First-principles data

The band of the bend of OH bonded to Si (the higher in wavenumber of 2 such; 2 modes per cell) at the reacting site before the step O-H* + O-MoCl4* → (O)2MoCl3* + HCl (earlier: MoCl5 binds at O-H and loses Cl as HCl) on amorphous SiO2 with 4.1 OH per nm² (1.5 nm² cell) was studied in r²SCAN+rVV10 (remark: not checked against measurements; one small patch, and a learned potential made the glass), where its IR intensity per cell from the dynamic dipole normal to the surface equals 25 km/mol.